tetragonal WSi$_2$ (I4/mmm, tetragonal), H substituting for W in an off-center position by GGA-PBEsol (remark: not checked against measurements) => relative formation energy of H (most stable site = 0) under extreme W-rich conditions, at which a native defect forms at no energy cost 5.91 eV, relative formation energy of H (most stable site = 0) under extreme Si-rich conditions, at which a native defect forms at no energy cost 0.00 eV, ΔE$_f$ relative to the most stable H site (midpoint chemical potentials) 2.01 eV
hydroxylated monoclinic HfO$_2$($\bar{1}$11) slab carrying 2.3 bridging and 2.3 terminal OH groups per square nanometer, loss peak (mostly the O-H stretch of OH bonded to Hf) in the infrared difference spectrum (after less before, reacting groups only, field normal to the surface, 20 cm-1 line width) of the step OH* + EtSH → SEt* + H2O, 1.3 nm² surface cell by r2SCAN+rVV10 (remark: such values missed their lab check in r2SCAN+rVV10; the product may have lower forms) => harmonic frequency 3809 cm^-1
zinc- and molybdenum-codoped wurtzite GaN, with 6.25% and 2.08% of cation sites occupied, respectively, σ = 0, monodomain, single SQS configuration, Ga$_{44}$Zn$_3$MoN$_{48}$ by r2SCAN+rVV10 => electronic (clamped-ion) part of the piezoelectric coefficient e33 -0.88 C/m2, internal-strain part of the piezoelectric stress constant e33 1.66 C/m2, clamped-ion C33 453 GPa
rhombohedral LuMo$_6$Se$_8$ (R$\bar{3}$, rhombohedral), DFT-r2SCAN optimised crystal structure by HSE06 + Boltzmann transport with a constant mean free path (remark: not checked against measurements) => orbital MR (B ⊥ I, Bλ = 100 T nm, three-axis average) 1.4 %, orbital MR (B ⊥ I, Bλ = 1000 T nm, three-axis average) 41 %, longitudinal orbital MR ratio [ρ(B) − ρ(0)]/ρ(0) at Bℓ = 100 T nm, three-axis mean 0.67 %, longitudinal orbital MR ratio [ρ(B) − ρ(0)]/ρ(0) at Bℓ = 1000 T nm, three-axis mean 26 %
the reaction Ni(cyclo[C(CHCH3)CHCHCHCH])* → Ni* + cyclo[C(CHCH3)CHCHCHCH]* on Si-terminated NiSi2(111) by rev-vdW-DF2 (remark: this method missed its lab check; a bond is so stretched that an adsorbate may be little more than its pieces) => activation barrier relative to the adsorbed reactant 0.06 eV
a-In–Ga–Zn–O with cation ratio In:Ga:Zn = 3:1:1, In atom (bonded to 6 O; 3.70 Å from the defect) at interstitial H (charge -1; as H on metal; nearest metals In at 1.9 Å, In at 2.1 Å, In at 2.9 Å, In at 3.2 Å and In at 3.7 Å) by r²SCAN (remark: such values missed their lab check, which had only other elements; a learned potential made the glass; usually not the lowest form at this charge; includes a lasting rearrangement of the glass; the sign means little, as η is near 1) => ¹¹⁵In quadrupolar coupling constant C_Q -135 MHz, quadrupole asymmetry parameter η 1
D022-TiGa$_3$ (I4/mmm, tetragonal), DFT-r2SCAN optimised crystal structure by r2SCAN + Boltzmann transport with a constant mean free path (remark: this method missed its lab check; a component's sign depends on the scattering that is assumed) => ordinary low-field Hall coefficient R$_H$ for B ∥ a at 295 K (negative for electrons) 2.04 ×10⁻¹⁰ m³/C, ordinary weak-field Hall coefficient at 295 K with the field along the c axis (negative for electron-like carriers) 2.58 ×10⁻¹⁰ m³/C, ordinary Hall coefficient R$_0$ in the weak-field limit at 295 K, averaged over directions (negative for electron-like carriers) 2.22 ×10⁻¹⁰ m³/C
a-In$_2$O$_3$, O atom (bonded to 3 In at 2.08 to 2.18 Å), quenched structure 2, no defects by r²SCAN (remark: such values missed their lab check; a learned potential made the glass) => ¹⁷O C_Q 2.96 MHz, quadrupole asymmetry parameter η 0.28
an O vacancy near the interface of amorphous Al2O3 on amorphous SiO2, 1.4 Å into the amorphous SiO2 from interface 2, at a site bonded to 1 Al + 1 Si by HSE (remark: one site in one model; not converged with the cell's size; this method missed its lab check; includes rebonding) => mass-weighted structural difference between the equilibrium geometries in charge states +2 and 0 28.4 amu^½ Å
a-InGaZnO$_4$, Ga atom (bonded to 4 O; 2.73 Å from the defect) at interstitial H (charge +1; as a hydroxyl; nearest metals In at 2.5 Å, In at 2.7 Å, Ga at 2.7 Å, Ga at 2.9 Å and In at 3.1 Å) by r²SCAN (remark: such values missed their lab check; a learned potential made the glass) => nuclear quadrupole coupling constant C_Q of ⁷¹Ga 9.4 MHz, quadrupole asymmetry parameter η 0.38
cluster of 5 Ti atoms on Ir(111), minimum-energy configuration found, non-reacted with the surface by RPBE (remark: the same calculation in r2SCAN+rVV10 missed its lab check) => −E$_{form}$ per atom of the adsorbed cluster, relative to isolated adatoms (positive = stable) -0.48 eV, reaction energy for cluster(N) → cluster(N−1) + isolated adatom, all adsorbed -0.85 eV, energy per metal atom referenced to the bulk phase of the metal -0.80 eV, mean adsorption energy per atom relative to free atoms (positive = exothermic) 5.62 eV, splitting energy into 3-atom + 2-atom adsorbed clusters -1.12 eV
shorted metal-ferroelectric-metal structure of Pca2_1 Hf$_{0.5}$Zr$_{0.5}$O$_2$(111) with Ru(0001) as top and bottom electrodes, 6 cation planes thick, ordered alloy, hcp Ru strained to fit the film, abrupt single-domain model, polarization counted from cubic fluorite, with 1 O removed for each outermost cation at its top interface, at the top electrode by LDA on r2SCAN+rVV10 geometries (remark: the same calculation in r2SCAN+rVV10 missed its lab check; includes any change in the interface's bonding) => change in the interfacial barrier E$_C$ − E$_F$ on ferroelectric switching (P away from minus toward the electrode) 0.10 eV
gas-phase dissociative ionization e⁻ + ZrCp2Cl → ZrCpCl + Cp⁺ + 2 e⁻ by B2GP-PLYP-D3(BJ)//ωB97X-D3(BJ) (remark: not checked against measurements) => 0 K thermochemical threshold energy 12.87 eV
Cu-site Ir in amorphous Cu$_{50}$Zr$_{50}$, averaged over sites by PBEsol on r2SCAN geometries (remark: not checked against measurements; a learned potential made the glass; sites were chosen for an easy hop of the host's atom) => binding energy to a neighboring Cu vacancy (positive = attractive) 0.17 eV, migration energy for exchange with a neighbouring Cu vacancy 1.06 eV
Ta(NtBu)(NEt2)3 adsorbed on Si(100)-(2×1), with one Cl on each dimer atom, coverage 0.42 per nm², intact by rev-vdW-DF2//r2SCAN+rVV10 (remark: not checked against measurements; the gap nearly closes, so it's sensitive to the cell and method) => E$_{ad}$ (negative values indicate attraction to the surface) -0.65 eV
CH$_4$ on Cl-terminated Si$_{0.5}$Ge$_{0.5}$(100)-(2×1), with one Cl per dimer atom, intact molecule, surface coverage 0.82 nm^-2 by r2SCAN+rVV10 (remark: not checked against measurements; one random arrangement of the alloy) => E$_{ad}$ (negative values indicate attraction to the surface) -0.11 eV
H$_3$PO$_4$-aided Si-N hydrolysis step in aqueous etching of hydrogen-rich nitride or polysilazane (cluster model SiH(NH$_2$)$_2$-NHSiH$_3$), 3 additional explicit water molecules, 1 M etchant, associative mechanism by r2SCAN-D4/SMD//B3LYP-D4 (remark: this method missed its lab check) => Gibbs free energy of the product complex relative to the separated reactants at 25 °C -107.9 kJ mol⁻¹
an O vacancy with added 2 H near the interface of amorphous Al2O3 on bixbyite In2O3(001), 1.9 Å into the amorphous Al2O3 from interface 1 by r²SCAN (remark: one site in one model; shallow levels aren't counted; the passivant doesn't stay bonded at the defect; includes a wider rearrangement of the stack) => lowest-energy charge state throughout the gap of In$_2$O$_3$ (bixbyite) 4 e
carbon-doped InAs (F-43m) with a dopant concentration of 5.6×10²⁰ atoms/cm³ (3.12% of the arsenic replaced), neutral dopants in a periodic supercell, lattice constants fixed at the undoped r2SCAN+rVV10 values, without SOC by LAK on r2SCAN geometries (remark: the same calculation in HSE06 missed its lab check) => absorption-edge blueshift 0.237 eV, m*$_h$,opt 0.506 m₀, unscreened plasma energy ħω_p 1.23 eV
Co(CH$_2$CHCH) adsorbed on the Si-precovered (15.4 nm⁻²), Co/Si-terminated (100) surface of CoSi, supercell area of 1.17 nm² by rev-vdW-DF2 (remark: the surface itself rearranges) => net Bader charge of the adsorbate -1.81 e, work function change upon adsorption, ΔΦ -0.35 eV, largest harmonic frequency of the adsorbed species 3051 cm^-1
TiO$_2$ (α-PbO$_2$ prototype, 8 f.u.) with 1 N-for-O and 1 F-for-O substitutions, minimum-energy configuration among those examined, symmetry P1, at zero applied stress by HSE06 on r2SCAN+rVV10 geometries (remark: not checked against measurements; the α-PbO2-type cell's phonons weren't tested) => calculated energy gap 3.57 eV
an O vacancy with added NH near the interface of amorphous SiO2 on amorphous InGaZnO4 (model 2), 2.3 Å into the amorphous InGaZnO4 from interface 1 by TASK (remark: one site in one model; a metastable level in HSE06; the glass itself may hold the carrier; the passivant doesn't stay bonded at the defect; includes a wider rearrangement of the stack; the same calculation in HSE06 missed its lab check) => defect level (+2/+1) above E$_V$ of a-InGaZnO$_4$ 0.99 eV, defect level (+1/0) above E$_V$ of a-InGaZnO$_4$ 0.05 eV
gas-phase reaction Ru(CO)5 → Ru(CO)4 + CO by CCSD(T)//PBE0-D3(BJ) => bond dissociation enthalpy, ΔH_298 125.1 kJ mol⁻¹
the gas-phase dissociative ionization e⁻ + SiMe3 → SiMe2⁺ + CH3 + 2 e⁻ by B2GP-PLYP-D3(BJ)//ωB97X-D3(BJ) (remark: not checked against measurements) => 0 K thermochemical threshold energy 10.32 eV